Simulation summary

DFT-PBE gives NbTi7N8 (space group #12) a density of states within about 0.4 eV of the Fermi energy of 0.422 states/eV per atom.